Computed values

Q: What does HISS give for interstitial O in amorphous InGaZnO4 of low density (4.75 g/cm³) (at a site where it rests at charge 0 as a peroxide ion, with O bonded to Ga at 1.90 Å, In at 2.28 Å, and O bonded to Zn at 2.15 Å, In at 2.25 Å, In at 2.26 Å) (remark: a learned potential made the glass; not checked against measurements, and a related check on crystals missed; a single hole may be bound too weakly; one site in one model; includes a lasting rearrangement of the glass; a lower form of another sort isn't counted)?
A: The charge-state transition level (−1/0) under the CBM is 0.88 eV, the charge-state transition level (−2/−1) under the CBM is 2.30 eV and the charge-state transition level (−2/−1) referenced to the VBM is 1.16 eV.